First-principles data

Crystal; Symmetry; Functional; DOS at the Fermi level [per eV per atom]
FeTe2 (iron telluride); C2/m; r2SCAN; 0.49
Ni2PdGa intermetallic; P4/mmm; r2SCAN; 0.57
Sc2MgAu4Al intermetallic; R-3m; r2SCAN; 0.43
Ti3ReRh2; P4/mmm; r2SCAN; 0.58
TbPdGa intermetallic; Pnma; r2SCAN; 0.55
Sr3Ca2Sb3 (strontium calcium antimonide); P6_3/mcm; r2SCAN+rVV10; 0.016
LuAuAl intermetallic; P-62m; r2SCAN; 0.48
AgCu2PdF8 (silver copper palladium fluoride); C2/m; r2SCAN+U; 0.24
CuMn2O6; P-31m; r2SCAN+U+rVV10; 0.21
NaMn3V4O12 (sodium manganese vanadium oxide); C2/m; r2SCAN+U; 0.10
Sc2Mg2Fe; I4/mmm; r2SCAN; 0.62
WNi8Pt3 intermetallic; Pm; r2SCAN; 0.89